Simulation summary

* SrAgAlF6 (P-31c): r2SCAN E_f -3.37 eV/atom